First-principles data

[r2SCAN meta-GGA] ordered Mg0.5Zn0.5O in Pmc2_1, silicon substitutional on magnesium, chemically ordered alloy: distance from the Si atom to its nearest neighbour, O (charge +2) = 1.66 Å, displacement of the Si atom from the lattice site (charge +2) = 0.03 Å
[HSE06 hybrid DFT] cubic Sc2O3 in Ia-3, Si on O's site: distance from the Si atom to its nearest neighbour, O (charge 0) = 1.78 Å, displacement of the Si atom from the lattice site (charge 0) = 1.16 Å, distance from the Si atom to its nearest neighbour, O (charge -1) = 1.89 Å, displacement of the Si atom from the lattice site (charge -1) = 1.07 Å, distance from the Si atom to its nearest neighbour, Sc (charge -2) = 2.36 Å, displacement of the Si atom from the lattice site (charge -2) = 0.76 Å